First-principles data

Within r2SCAN+rVV10, Tl3HgNp3S8 (P-1) is found to have a minimum Hg–S interatomic distance of 2.47 Å, a minimum Np–S interatomic distance of 2.65 Å and a minimum Tl–S interatomic distance of 3.16 Å.
Within r2SCAN, Ca2PtGe3 (Fmmm, no. 69) is found to have a minimum Pt–Ge interatomic distance of 2.41 Å and a minimum Ca–Ge interatomic distance of 3.20 Å.
Cu6Au2Ge (P2/m, no. 10) was studied in r2SCAN, where its minimum Cu–Ge interatomic distance equals 2.37 Å, its closest Cu–Cu contact distance equals 2.47 Å and its minimum Cu–Au interatomic distance equals 2.63 Å.
Hf3V8W (P3m1) was studied in r2SCAN, where its closest V–V contact distance equals 2.49 Å, its minimum V–W interatomic distance equals 2.87 Å and its minimum Hf–V interatomic distance equals 2.88 Å.
Within r2SCAN+rVV10, Sb3O2S2 (C2/m) is found to have a minimum Sb–O interatomic distance of 2.05 Å and a minimum Sb–S interatomic distance of 2.57 Å.
Within r2SCAN+rVV10, PbIn4S7 (Pmn21, no. 31) is found to have a minimum In–S interatomic distance of 2.40 Å and a minimum Pb–S interatomic distance of 2.77 Å.
Within r2SCAN, RhPd5Pt6 (Immm, no. 71) is found to have a closest Pd–Pd contact distance of 2.75 Å, a closest Pt–Pt contact distance of 2.75 Å and a minimum Rh–Pd interatomic distance of 2.75 Å.
Within r2SCAN, Sc5Sb3N (P63/mcm, no. 193) is found to have a minimum Sc–N interatomic distance of 2.30 Å and a minimum Sc–Sb interatomic distance of 2.91 Å.
LaSc2Ag2 (P4/mbm, no. 127) was studied in r2SCAN, where its closest Ag–Ag contact distance equals 2.90 Å, its minimum Sc–Ag interatomic distance equals 2.95 Å and its minimum La–Ag interatomic distance equals 3.23 Å.
Within r2SCAN+U+rVV10, VHCl4 (C2/c) is found to have a minimum H–Cl interatomic distance of 1.56 Å and a minimum V–Cl interatomic distance of 2.36 Å.
Within r2SCAN, Pd14ZnAs (Amm2, no. 38) is found to have a minimum Pd–As interatomic distance of 2.54 Å, a minimum Pd–Zn interatomic distance of 2.57 Å and a closest Pd–Pd contact distance of 2.68 Å.
NaCuZn2Cl6 (C2/c, no. 15) was studied in r2SCAN+rVV10, where its minimum Cu–Cl interatomic distance equals 2.23 Å, its minimum Zn–Cl interatomic distance equals 2.26 Å and its minimum Na–Cl interatomic distance equals 2.69 Å.